| compound | symmetry | case | method | avg. distance from Cu to its 12 NNs [Å] |
|---|---|---|---|---|
| Pd3CuAgSb | Pmmm, orthorhombic | superlattice with 1/1 periodicity | r2SCAN | 2.793 |